First-principles data

When SiMe3(OEt) adsorbed on bare Co(0001) (coverage 0.68 per nm², intact) is calculated with r2SCAN+rVV10, the shortest bond from adsorbate O to surface Co is 2.24 Å, the largest change in Si-O bond length on adsorption is 0.045 Å, the largest change in C-O bond length on adsorption is 0.026 Å and the largest change in Si-C bond length on adsorption is -0.010 Å.